DFT results

Al₅Ca₄Si₆ (Cmc2₁) | DFT-r2SCAN | average Bader charge of Ca 1.36 e | average Bader charge of Al 1.58 e | average Bader charge of Si -2.22 e